Computed values

compound & case & method & remark & result \\
\hline
the reaction AlHCl2* → AlHCl* + Cl* on Al/Ir-terminated IrAl(110) & - & r²SCAN+rVV10//rev-vdW-DF2 & the same calculation in rev-vdW-DF2 missed its lab check; a bond is so stretched that an adsorbate may be little more than its pieces & forward activation barrier from the adsorbed reactant 0.28 eV \\
*Rh(CH2CHCH2)3 → *Rh(CH2CHCH2)2(CH2CHCH) + *H on Rh(111) predosed with oxygen to 5.1 atoms nm⁻² & slab cell with a surface area of 1.57 nm² & rev-vdW-DF2 & this method missed its lab check on clean surfaces' barriers & forward activation barrier from the adsorbed reactant 0.78 eV; coverage-induced shift of the transition-state energy from its clean-surface value, both relative to the gas phase 0.17 eV \\